Computed values

Crystal, Space group, Case, Functional, Remark, Result
α-cristobalite SiO2(101) surface with 4.9 single silanol groups per nm², -, "C atom (bonded to 2 H, C and Al; C-C 1.54 Å, C-Al 1.98 Å) of intact adsorbed Al(iBu)3, adsorbate coverage of 0.61 per nm²", PBEsol ΔSCF on r²SCAN+rVV10 geometries, "its lab check passed, but had no case like this", carbon 1s ionisation energy referred to the adsorbate-free surface's vacuum level after calibration against a single measured line 288.10 eV
elementary step Ti(CH3)2Cl2* + H* ⟶ Ti(CH3)Cl2* + CH4* on Al-terminated γ-phase TiAl(110), -, -, rev-vdW-DF2, this method puts whole depositions too far uphill, "reaction energy E_rxn, non-interacting separate adsorbates 0.26 eV"
reaction Ru(Me-amd)2(CO)2* + H* → Ru(Me-amd)(CO)2* + HMe-amd* on Ru(10-11), -, "HMe-amd: N,N'-dimethylacetamidine, Me-amd: N,N'-dimethylacetamidinate", RPBE//rev-vdW-DF2, this method puts whole depositions too far uphill, "reaction energy E_rxn, non-interacting separate adsorbates -1.07 eV"
gas-phase reaction ZnMe(OiPr) → ZnMe(OH) + propene, -, -, CCSD(T)//PBE0-D3(BJ), not checked against measurements, "ΔH^‡(298 K), single step 257.6 kJ/mol"
amorphous In-Ga oxide (In:Ga = 1:2), -, "O vacancy (charge +1; the missing O was bonded to 1 In and 2 Ga; nearest metals In at 1.9 Å, Ga at 1.9 Å, Ga at 2.3 Å, Ga at 3.1 Å and Ga at 3.7 Å)", r²SCAN, not checked against measurements; a learned potential made the glass; this form is never the stable one in HSE06, "rms EPR linewidth ΔB_rms (whole pattern, In, Ga and H hyperfine structure) 233.5 mT; rms width of the whole ESR spectrum from In, Ga and H hyperfine coupling with the dominant nucleus omitted 39.4 mT; spin participation ratio (as a fraction of a cell of about 180 atoms) 0.051"
low-density amorphous InGaZnO4 (5.24 g/cm³), -, "H atom (neighbours Ga at 1.58 Å (which has 3 O), Zn at 2.07 Å (3 O); nearest O at 2.84 and 2.85 Å) at an O vacancy holding one H (charge -1; as H on metal; the missing O was bonded to 2 Ga and 1 Zn; nearest metals Ga at 1.8 Å, Zn at 2.0 Å, Ga at 2.8 Å, Zn at 3.1 Å and Zn at 3.6 Å)", HSE06 on r²SCAN geometries, "such values missed their lab check, which had only other elements; a learned potential made the glass; it may ionize in a larger cell; metals trap two of the electrons, and in HSE06 such forms are almost never as stable as charge +1", C_Q(²H) 0.073 MHz; ηQ 0.17
Si substituting for Ni at the coincidence interface of Si-terminated NiSi2(111) with Ti-terminated TiN(111), -, "one antisite atom per 0.88 nm², matched at 7:12 surface cells, rotated by 10.9°, TiN strained by -2.8% and -2.8%", RPBE, "not checked against measurements; an idealized interface, with no sites tried inside the TiN", min E_seg vs. substitutional solute in bulk NiSi2 (E_seg < 0: segregation favored) -0.86 eV
bixbyite indium(III) oxide, "Ia-3, no. 206", "interstitial hydrogen diffusion, path: the lowest for long-range travel, charge +1", HSE06, not checked against measurements, "migration barrier 0.82 eV; pressure derivative of the migration barrier, dE_m/dP 1.7 Å3; minimum ∂Em/∂ε_biax over orientations, (001) plane, tensile strain positive -59 meV/%; maximum ∂Em/∂ε_biax over orientations, (001) plane, tensile strain positive 29 meV/%; lowest (signed) strain coefficient of the migration energy among orientations, under uniaxial tension along [110] -40 meV/%; upper limit over orientations of the slope of hopping barrier versus tensile strain, uniaxial loading along [110] 24 meV/%"
gas-phase elimination of an atomic oxygen anion from PtO3⁻ to leave PtO2, -, -, ωB97M-V//ωB97X-D3(BJ), not checked against measurements, dissociation energy (T = 0 K) 4.14 eV
amorphous GaZnO_x (Ga/Zn = 5/1), -, "O atom (bonded to 3 Ga; 2.73 Å from the defect) at an O vacancy holding one H (charge +1; as H on metal; the missing O was bonded to 3 Ga; nearest metals Ga at 1.8 Å, Ga at 2.0 Å, Ga at 2.0 Å, Zn at 3.2 Å and Ga at 3.4 Å)", LAK on r²SCAN geometries, such values missed their lab check; a learned potential made the glass; includes a lasting rearrangement of the glass, electric quadrupole coupling constant C_Q of the O-17 nucleus 5.42 MHz
the reaction MoCp(CO)2(NO)(g) + 14/5 CH3OH(g) → Mo(s) + 3/5 CpH(g) + 29/5 HCHO(g) + HCN(g), -, -, CCSD(T) with measured sublimation enthalpies, -, ΔH_rxn(298 K) 3.64 eV
"single chlorine atom on a perfect, unsupported hexagonal SiO2 double layer", -, at its deepest site, r²SCAN+rVV10, -, distance to the membrane center plane 0.00 Å; Bader net charge Q_Cl -0.14 e; magnetic moment in the PAW sphere of Cl 0.62 μB; minimum guest-to-sheet chlorine–oxygen distance r_min 2.96 Å; minimum guest-to-sheet chlorine–silicon distance r_min 3.42 Å; maximum atomic displacement in the sheet 0.08 Å
"nitrogen incorporated in place of oxygen in an amorphous oxide of In, Ga and Zn in the atomic ratio 5:1:6", -, in place of an O atom that had two Zn neighbors at 1.90 and 1.93 Å and one In neighbor at 2.09 Å, r²SCAN, "a learned potential made the glass; not checked against measurements, and a related check on crystals missed; one site in one model", ε(+/-) − Ev 0.62 eV
the gas-phase reaction Fe(Me-amd)2 → Fe(Me-amd) + Me-amd, -, "Me-amd: N,N'-dimethylacetamidinato", a collision-limit estimate on r²SCAN-D4//PBE0-D3(BJ), not checked against measurements; a ground state's spin is unsure, upper limit of log10 k∞ (k∞ in s⁻¹) at 200 °C -22.3; upper limit of log10 k∞ (k∞ in s⁻¹) at 300 °C -15.0; upper limit of log10 k∞ (k∞ in s⁻¹) at 400 °C -9.9
C11b WSi2 (-3 0 -1)/(5 -3 4) 45° asymmetric grain boundary, -, -, PBEsol, not checked against measurements, grain-boundary energy γGB 2.03 J/m²
gas-phase abstraction reaction of SiH2(CH3)2 with OH to give SiH(CH3)2 and H2O, -, -, ωB97X-D3(BJ), -, length of the new oxygen–hydrogen bond in the second reaction product 0.96 Å; Mayer bond order (MBO) of the newly formed O–H bond in the second product 1.00; O Hirshfeld charge (product 2) -0.33 e
amorphous Al2O3 between TiN(001) electrodes with 5.2 more O per nm², -, N atom (bonded to 5 Ti at 2.04 to 2.16 Å; 4.0 Å from the defect's centre; in the electrode's outer plane) at Y on Al's site (3.6 Å into the amorphous Al2O3 from the electrode's outer plane) in a stack, LAK ΔSCF on r²SCAN geometries, "atoms' shifts narrowly missed their lab check; one small model of the interface; the stack has a lower, rebuilt form; includes a wider rearrangement of the stack; atoms move off their sites", N 1s BE shift vs. the same atom without the defect -0.13 eV
monoclinic zirconium dioxide, -, "zirconium–oxygen divacancy (V_Zr–V_O), charge -3, spin 1/2, on the O site with 3 Zr at a mean 2.09 Å, about C1 symmetry, nucleus: Zr with 6 O at 2.04 to 2.26 Å, with the most spin", r²SCAN on HSE06 geometries, "hardly checked against measurements for such a metal; the orbital term is left out, and may be large; the isotropic part lacks core polarization; in a test radical the isotropic part was over 25% off the all-electron value", ⁹¹Zr dipolar hyperfine term T (A∥ = a_iso + 2T) -14.5 MHz
gas-phase reaction MnCp(CO)2(CNMe) → MnCp(CO)2 + CNMe, -, CNMe: methyl isocyanide, r²SCAN-D4//PBE0-D3(BJ), this method missed its lab check; a ground state's spin is unsure, bond dissociation enthalpy (BDE) at 298 K 227.7 kJ/mol
α-Al2O3, R-3c, "C on O's site next to Si on Al's site, charge -3, C1 symmetry, atom: the defect's Si, with 1 C and 2 O as neighbours", r²SCAN, -, highest single-atom vibrational wavenumber with all other atoms frozen 658 cm-1; Einstein-oscillator wavenumber ν̃_E for one atom vibrating along its second-stiffest axis in an otherwise rigid lattice 476 cm-1; lowest vibrational wavenumber from the single-atom partial Hessian (all other atoms frozen) 470 cm-1
"(La,Y):HfO2, tetragonal P42/nmc, 6.25% La plus 6.25% Y cation-site substitution with compensating vacancies on 3.12% of O sites", -, "no applied stress, one SQS realization with cell contents Hf28La2Y2O62", HSE06, "not checked against measurements; the tetragonal cell is distorted, and is tetragonal only on average", mean optical dielectric constant 4.36
aqueous oxidation of the Si-Si bond of SiH2(OH)-SiH2PH2 (a cluster model of phosphorus-doped silicon) by H2O2, -, "with 3 extra water molecules treated explicitly, 1 mol L⁻¹ etchant, oxidation via a multistep mechanism", ωB97M-V/SMD//B3LYP-D4, this method missed its lab check, "electronic energy of the reactant complex relative to the isolated reactants -34.7 kJ/mol; electronic energy of the first transition structure (Si–O formation accompanied by H transfer) measured from the reactants at infinite separation 19.2 kJ/mol; first-intermediate (adduct) electronic energy relative to the free reactants 18.1 kJ/mol; electronic energy of the transition state involving 2 hydrogen transfers (TS2) referenced to the infinitely separated reactants 33.4 kJ/mol; relative electronic energy of the second intermediate (adduct, separated reactants set to zero) -14.4 kJ/mol; electronic energy of the third transition state relative to the separated reactants (Si-O forms, Si-Si breaks, O-O breaks and 3 H transfers) 38.1 kJ/mol"
pair of neutral Mg and Xe atoms in vacuum, -, "lowest-energy state found, zero impact parameter, as a function of c.m. collision energy", scalar-relativistic CCSD(T), not checked against measurements, distance of closest approach at 1 eV 2.648 Å; distance of closest approach at 3 eV 2.197 Å; distance of closest approach at 10 eV 1.780 Å; distance of closest approach at 30 eV 1.426 Å; distance of closest approach at 100 eV 1.052 Å; distance of closest approach at 300 eV 0.789 Å
atomic N adsorbed on β-Si3N4(0001) with 6.0 NH2 and 6.0 NH per nm², -, coverage 0.67 per nm², r²SCAN+rVV10, "not checked against measurements; at best metastable, as a reacted form is lower in r2SCAN+rVV10; a bond of the surface opens", adsorbate binding energy Eb (more negative = stronger binding) -1.35 eV; adsorption energy with respect to 1/2 N2(g) 3.45 eV
TiO2 (anatase), -, "(100) thin film, +0.5% in-plane biaxial strain, Imma symmetry", LDA, not checked against measurements, deformation energy vs. the unstressed lattice 1.7 meV per formula unit; average in-plane stress σ_avg (> 0 for tension) 1.6 GPa
ordered Hf0.5Zr0.5O2, "Pc, no. 7", "hafnium-site vacancy, polar orthorhombic, layer-by-layer Hf/Zr ordering on (001), defect charge -1, total spin 1/2, defect point group ≈ C1", r²SCAN on HSE06 geometries, the state is in doubt, total spin population on the Hf atoms 0.01 electrons; total spin population on the O atoms 1.00 electrons; total spin population on the Zr atoms 0.00 electrons
"(Y, Ta) co-doped monoclinic HfO2 (P21/c) with 12.5% Y and 12.5% Ta on the cation sites", -, "no applied stress, one SQS realization with cell contents Hf24Y4Ta4O64", r²SCAN, not checked against measurements, mean optical dielectric constant 4.60
B1 lanthanum monoselenide, -, r²SCAN geometry, PBEsol + Boltzmann transport with a constant mean free path, "the same calculation in r2SCAN missed its lab check; without dispersion, so weakly bound layers or chains may lie too far apart", apparent carrier concentration from the magnitude of the mean Hall coefficient at 295 K 2.12 ×10²² cm⁻³; Hall mobility per nanometre of carrier mean free path (T = 295 K) 2.39 cm² V⁻¹ s⁻¹
CaCu4In, "F-43m, no. 216", r²SCAN geometry, r²SCAN, -, "product of bulk resistivity and electron mean free path, ρ₀λ, for constant mean free path 11.8 ×10⁻¹⁶ Ω m²"
"the second transition state in the aqueous cleavage of the Sn-O bond of Sn(OH)3-OZn(OH)(H2O)2 (a cluster model of an oxide of In, Ga, Zn or Sn, such as IGZO or ITO) by HF with H3O⁺", -, "3 further explicit waters, etchant at 1 mol/L, its parts already together, a path on which the metal first binds the new group; at this point: 2 H transfers", B3LYP-D4/C-PCM, -, distance between the central Sn and the leaving O 2.290 Å; unsigned wavenumber of the imaginary mode 618 cm-1
amorphous InZnO_x (In/Zn = 1/2), -, "Zn atom (bonded to 4 O; 3.43 Å from the defect) at interstitial H (charge -1; as a hydroxyl; nearest metals Zn at 2.5 Å, Zn at 2.5 Å, Zn at 2.6 Å, Zn at 2.6 Å and In at 2.7 Å)", r²SCAN, "not checked against measurements; a learned potential made the glass; it may ionize in a larger cell; metals trap two of the electrons, and in HSE06 such forms are almost never as stable as charge +1; without the cell's charged background, about 0.2 eV higher per unit of positive charge; with the core hole its sign may differ", initial-state Zn 1s binding energy relative to the average for zinc in the defect-free film 0.18 eV; change in the atom's initial-state Zn 1s binding energy on introducing the defect -0.02 eV
polar Pca2₁ phase of ZrO2 with 6.25 cat.% La and compensating vacancies on 1.56% of O sites, -, "ε_biax = -1%, (111) film, one Zr30La2O63 SQS, monodomain, axes: 1 long, 3 along P (P = 0 in fluorite)", PBEsol, not checked against measurements, "d33,f along the film normal -4.56 pm/V"